{"formula": "Al2SbAs", "sg": "P-4m2", "case": "interstitial N, an ordered alloy", "xc": "DD-RSH-CAM", "distance from the N atom to its nearest neighbour, Al (charge +1) [Å]": 1.80, "distance from the N atom to its nearest neighbour, Al (charge 0) [Å]": 1.80, "distance from the N atom to its nearest neighbour, Al (charge -2) [Å]": 1.88, "distance from the N atom to its nearest neighbour, Al (charge -3) [Å]": 1.91}